Computed values

tetragonal TiSrO3 (I4/mcm), Ti-site Mn, charge 0, spin 3/2, about C1 symmetry, nucleus: O with 1 Ti at 1.91 Å, 1 Mn at 1.96 Å and 3 Sr at 2.68 to 2.77 Å, 1.96 Å from the atom with the most spin by DD-PBE0 on HSE06 geometries (remark: some of the distortion may be the host's own; its structure isn't quite that of the measured centre) -> isotropic hyperfine interaction with the oxygen-17 nucleus 0.59 MHz, axial component of the ¹⁷O hyperfine tensor, (A∥ − A_iso)/2 1.68 MHz, ¹⁷O quadrupole coupling constant -3.45 MHz, integrated spin magnetization in the atom's Voronoi volume 0.011 electrons
ordered Hf0.5Zr0.5O2 (Pc), O-site C, on the O sublattice with 2 Hf and 2 Zr neighbours, average bond length 2.19 Å, total magnetization 0 μB for q = +2 and 1 μB for q = +1, in a metastable structure at q = +2 by r2SCAN (remark: one charge is never the lowest (negative U); such values missed their lab check) -> relaxation energy in charge state +2, from the equilibrium geometry of charge state +1 1.22 eV, Huang–Rhys factor in charge state +2, starting from the geometry of charge state +1 34, effective vibrational energy ħΩ of the charge +2 state along the +2/+1 configuration coordinate 30 meV, relaxation energy in charge state +1, from the equilibrium geometry of charge state +2 1.30 eV, Huang–Rhys factor in charge state +1, starting from the geometry of charge state +2 36, effective vibrational energy ħΩ of the charge +1 state along the +2/+1 configuration coordinate 31 meV
amorphous HfO2 with 6.7 F per nm², B atom (bonded to 3 Cl, and to O of the surface) of intact adsorbed BCl3, coverage 0.84 per nm² by PBEsol ΔSCF on r2SCAN+rVV10 geometries (remark: not checked against measurements; one small patch, and a learned potential made the glass; the surface is metastable, as it has a lower form) -> EB(B 1s) − EB(B 1s of B bonded to 3 Cl in gas-phase BCl3) -1.43 eV
HfF4(100), ligand transfer F* + Zn(CH3)2 → CH3* + ZnF(CH3), which hands CH3 to a top Hf atom (originally bonded to 6 F), 1.52 nm² cell by HSE06-D3(BJ)//r2SCAN+rVV10 (remark: r2SCAN+rVV10 missed its lab check on barriers; the saddle covers only part of the step; the saddle may be that of another motion) -> E(TS) − E(adsorbed state) 0.20 eV, transition-state energy relative to the separated reactants -0.58 eV, reverse activation barrier relative to the adsorbed products 0.17 eV, Ea,overall (largest rise from any state to a later one, incl. desorption) 1.90 eV
aqueous GeH2F-SiH3 + HF2⁻ reaction (Ge–Si cleavage, SiGe cluster model), 3 extra explicit H2O, [etchant] = 1 M, associative pathway by r2SCAN-D4/SMD//B3LYP-D4 (remark: this method missed its lab check; the change with temperature is unreliable; rough, as its top isn't a saddle; ωB97M-V's barriers for Ge and SiGe are far above those from measured etch rates) -> log10 of the Eyring rate constant per bond (s⁻¹) at 80 °C and 1 M etchant -10.1
Ta(NH2)I5* dissociation into TaI5* + NH2* on the nitrogen-terminated (10-11) surface of ε-TaN by RPBE//rev-vdW-DF2 (remark: the path may rise further; only an estimate, as no saddle converged; a reactant or product has no intact minimum) -> activation barrier relative to the adsorbed reactant 0.19 eV
wurtzite AlN (P6_3mc), Al-site Ti next to interstitial H, charge -1, spin 1/2, about Cs symmetry, nucleus: Al with 4 N at 1.85 to 1.91 Å, 3.25 Å from the atom with the most spin, mean of 2 alike by DD-PBE0 on HSE06 geometries (remark: the isotropic part lacks core polarization) -> a_iso(²⁷Al) 3.02 MHz, ²⁷Al anisotropic hyperfine constant b (A∥ = a + 2b) 0.56 MHz
elementary step CH3CH2I* → CH3CHI* + H* on CO-covered Ru(0001) with 9.8 preadsorbed CO per nm², supercell area of 1.02 nm² by harmonic transition-state theory on RPBE//rev-vdW-DF2 (remark: further bonds break past the saddle; the reactant is unbound in this method, so this means little) -> log10(kf/s⁻¹) at 200 °C -5.0, log10(kf/s⁻¹) at 300 °C -2.1, log10(kf/s⁻¹) at 400 °C 0.0
silicon (100)-(2×1) surface with one NH2 group and one hydrogen atom per dimer and the groups lined up on one side of the row, band of the N-H stretch of NH bonded to Hf and Si (one mode per cell) at the reacting site after the step N-H* + Hf(NEtMe)4 → N-Hf(NEtMe)3* + HNEtMe, 1.2 nm² surface cell by r2SCAN+rVV10 (remark: the product may have lower forms) -> average length of the stretching bonds 1.018 Å, bond-projected interatomic force constant in Cartesian coordinates 40.5 eV/Å²
VN (P-6m2), interstitial Pt by optB86b-vdW on r2SCAN geometries (remark: not checked against measurements; it pushes an atom of V off its site) -> heat of solution of Pt from bulk platinum 13.67 eV
unfunctionalized RuAl(110), ordered monolayer of the thiol C12H23F3S (R-SH → RS* + ½ H2, R = 12,12,12-trifluorododecyl) by optB88-vdW on rev-vdW-DF2 geometries (remark: this kind of calculation missed its lab check; r2SCAN+rVV10's magnetism here may be an artefact) -> optimal packing density in terms of energy per molecule, comparing 3.19 and 3.99 3.99 molecules/nm²
aqueous [Ge(C9H6NO)(OH)3], trigonal bipyramidal, singlet, ligand bound by 1 phenolic O and 1 ring N; ligand, in any protonation state: 8-hydroxyquinolinate by B3LYP-D4/C-PCM with 12 explicit outer waters -> mean bond length from Ge to the ligand's phenolic O 1.864 Å, mean coordination bond length ⟨Ge–N(ring)⟩ 2.083 Å, d_avg(Ge–OH) 1.813 Å, number of H-bonds donated by the solute to the outer waters 3, number of H-bonds accepted from outer-shell waters 4